Formula, Symmetry, Method, Result
C₄H₈BNaO₄, C2/c, r2SCAN+rVV10 and r2SCAN, electron polaron mass 4.0 m_e
ordered In₀.₂₅Al₀.₇₅As, P4̄3m, r2SCAN, electron polaron mass 0.52 m_e; hole polaron mass 0.59 m_e
CaAl₉ZrO₁₅(BO₃), P6₃/m, r2SCAN, electron polaron mass 2.6 m_e
Sc₂Te₅O₁₃, P1̄, r2SCAN+rVV10 and r2SCAN, electron polaron mass 3.5 m_e